Task: estimate the r²SCAN+rVV10 result for a sheet of GePtS2Se2 in P2/m (1 layer).
Answer: IP 6.3 eV